Calculated properties

According to HSE06, triclinic AgMn12Se12At [P1, no. 1] has a formation energy of -0.98 eV/atom.

At the r2SCAN level, orthorhombic YNiGe2 [Cmcm, no. 63] shows a formation energy of -0.74 eV/atom.

At the r2SCAN+rVV10 level, triclinic PbZn11Te8Se4 [P1, no. 1] shows a formation energy of -0.57 eV/atom.

At the r2SCAN level, monoclinic CsNaCa4SiAs2 [P2/m, no. 10] shows a formation energy of -0.83 eV/atom.

At the r2SCAN level, hexagonal Ta2CS [P63/mmc, no. 194] shows a formation energy of -0.81 eV/atom.

At the r2SCAN level, alpha-Bi2O3 shows a formation energy of -1.28 eV/atom. As measured, Bi2O3 (P21/c) has a formation enthalpy of -137.1 kcal/mol (291 K).

At the r2SCAN+rVV10 level, CO2 [R-3c] shows a formation energy of -1.37 eV/atom.

According to r2SCAN, hexagonal Ca2CuSi3 [P6/mmm, no. 191] has a formation energy of -0.56 eV/atom.

At the r2SCAN level, orthorhombic ordered HfGa0.5Al0.5 [Amm2, no. 38] shows a formation energy of -0.51 eV/atom.

At the r2SCAN+D4 level, monoclinic Li2H4TeO6 [C2/c, no. 15] shows a formation energy of -1.42 eV/atom.

According to HSE06+D3, orthorhombic Li2CdGeSeS3 [Pmn21, no. 31] has a formation energy of -0.96 eV/atom.

According to r2SCAN, tetragonal Cs2Ba4NiZn4Si29 [I-4, no. 82] has a formation energy of -0.19 eV/atom.

At the r2SCAN level, Mo4TlB4 [Immm] shows a formation energy of -0.36 eV/atom.

At the r2SCAN+U level, triclinic Ca2Ti5O9 [P-1, no. 2] shows a formation energy of -3.18 eV/atom.

At the r2SCAN level, V5Ni2Si [Pmm2] shows a formation energy of -0.31 eV/atom.

At the r2SCAN level, tetragonal Co9Ga8Sb2 [P4/mmm, no. 123] shows a formation energy of -0.11 eV/atom.